Calculated properties

At the PBEsol ΔSCF on r2SCAN+rVV10 geometries level, a surface O atom (bonded to H and 2 Al, and to Hf of the adsorbate; donating 2 H bonds to O; level with the adsorbate-free surface's top heavy atom; one of 3 alike) beside intact adsorbed HfI4 on hydroxylated (0001) surface of α-Al2O3 with a bridging OH density of 15.3 nm⁻² (adsorbed at an areal density of 0.73/nm²) (remark: its lab check passed, but had no case like this) shows a core-level O 1s binding energy (from the vacuum level of the adsorbate-free surface, calibrated to one measured line) of 536.11 eV and a core-level O 1s binding-energy shift (relative to the substrate's own line) of 1.77 eV.

According to HSE06 ΔSCF on r2SCAN+rVV10 geometries, an O atom (in C6H20HfN3O3Zr; bonded to Zr and Hf) of the adsorbed product of the step Zr-O-H* + Hf(NMe2)4 → Zr-O-Hf(NMe2)3* + HNMe2 (earlier: ZrCl4 binds at O-H and loses Cl as HCl, then H2O replaces the grafted group's Cl with OH, releasing HCl (three times)) on α-cristobalite SiO2(101) with 4.9 single silanols per nm² (coverage 0.61 per nm²) (remark: its lab check passed, but had no case like this; the product may have lower forms) has a core-level O 1s binding energy (from the vacuum level of the adsorbate-free surface, calibrated to one measured line) of 535.56 eV and a core-level O 1s binding-energy shift (relative to the substrate's own line) of -2.39 eV.

At the PBEsol ΔSCF on r2SCAN+rVV10 geometries level, a surface O atom (bonded to C of the adsorbate; 1.9 Å above the adsorbate-free surface's top heavy atom) beside reacted CF (split into CO (with O from the slab, on Ir) and F (on Ir)) on (2×2)-O_fcc/Ir(111) at θ_O = 0.25 (adsorbed at an areal density of 0.98/nm²) (remark: its lab check passed, but had no case like this; other products may be lower) shows a core-level O 1s binding energy (from the Fermi level, calibrated to one measured line) of 532.05 eV.

At the RPBE ΔSCF on r2SCAN+rVV10 geometries level, a surface O atom (bonded to 3 Ru, and to Hf of the adsorbate; 0.2 Å above the adsorbate-free surface's top heavy atom) beside the adsorbed product of the step Hf(NMe2)4 → Hf(NMe2)3* + NMe2* on 0.25 ML O(hcp)/Ru(0001)-(2×2) (adsorbed at an areal density of 0.99/nm²) (remark: its lab check passed, but had no case like this; the product may have lower forms) shows a core-level O 1s binding energy (from the Fermi level, calibrated to one measured line) of 530.75 eV.

According to RPBE ΔSCF on r2SCAN+rVV10 geometries, an O atom (bonded to C, and to Si and Ti of the surface) of intact adsorbed acetic acid on TiSi2(001) (Strukturbericht C54, clean surface) (adsorbed at an areal density of 0.64/nm²) (remark: its lab check passed, but had no case like this; the thin slab distorts; the surface is metastable, as it has a lower form) has a core-level O 1s binding energy (from the Fermi level, calibrated to one measured line) of 532.01 eV.

At the PBEsol ΔSCF on r2SCAN+rVV10 geometries level, an O atom (in C12H27HfO3; bonded to C and Hf) of the adsorbed product of the step O-H* + Hf(OtBu)4 → O-Hf(OtBu)3* + tBuOH on hydroxylated monoclinic HfO2(-111), with 2.3 terminal OH and 2.3 bridging OH per nm² (coverage 0.76 per nm²) (remark: its lab check passed, but had no case like this; the product may have lower forms) shows a core-level O 1s binding energy (from the vacuum level of the adsorbate-free surface, calibrated to one measured line) of 536.31 eV and a core-level O 1s binding-energy shift (relative to the substrate's own line) of 0.96 eV.

According to RPBE ΔSCF on r2SCAN+rVV10 geometries, an O atom (bonded to C; O-C 1.14 Å) of intact adsorbed W(CO)6 on half-monolayer (2×1) phase of O in triply coordinated sites on Mo(110) (adsorbed at an areal density of 0.89/nm²) (remark: its lab check passed, but had no case like this; at best metastable, as a reacted form is lower) has a core-level O 1s binding energy (from the Fermi level, calibrated to one measured line) of 532.95 eV.

At the PBEsol ΔSCF on r2SCAN+rVV10 geometries level, a surface O atom (bonded to Ti, and to Hf of the adsorbate; accepting an H bond from O; 0.2 Å above the adsorbate-free surface's top heavy atom) beside reacted HfCp(NMe2)3 (turned into C11H24HfN3 (with H from the slab, on O)) on hydroxylated anatase TiO2(001) surface (4.7 terminal OH/nm²) (adsorbed at an areal density of 0.78/nm²) (remark: its lab check passed, but had no case like this; the real surface's full reconstruction is left out; other products may be lower) shows a core-level O 1s binding energy (from the vacuum level of the adsorbate-free surface, calibrated to one measured line) of 535.32 eV and a core-level O 1s binding-energy shift (relative to the substrate's own line) of -0.37 eV.